{"compound": "BiCdTe", "space_group": "R-3m", "method": "optB86b-vdW", "average volume per atom [Å^3/atom]": 34.4}
{"compound": "CuFeSc₂O₅", "space_group": "P6̄m2, #187", "method": "r2SCAN+U", "E(lowest collinear) − E(spin spiral) [meV per magnetic atom]": 16.4, "turn angle per unit length of the magnetic spiral [° per nm]": 749, "pitch length of the magnetic spiral [Å]": 5, "angular deviation δθ from collinearity for the nearest twisted spin pair in the magnetic spiral [°]": 60}
{"compound": "Mg₃NTe₂", "space_group": "P2₁/m, #11", "method": "r2SCAN+rVV10", "ΔEf [eV/atom]": -0.86}
{"compound": "Li10ZnSn4Te5Se9", "space_group": "R3", "method": "HSEsol", "magnetic moment [Bohr magnetons per atom]": 0.00}